Q: What does GLLB-SC give for Hf2O8SiTi in No. 10?
A: The hole conductivity effective mass (directional harmonic mean) is 2.015 m_0.

Q: What does DFT (PBEsol) give for AgCdS2Tl in No. 13?
A: The mean atomic volume is 24.8 Å^3/atom.

Q: What does v2-sregTM give for Zn3HgS3Se in Amm2?
A: The electron effective mass is 0.14 m_0.

Task: estimate the MACE-MPA-0 (machine-learned potential) result for langasite-type Ca3Ga3O14Si2Ta.
Answer: ΔHf -2.82 eV atom⁻¹